We ran PBEsol on AgCuPd2La2Ca2 in Cm and found that its computed band gap is 0.00 eV.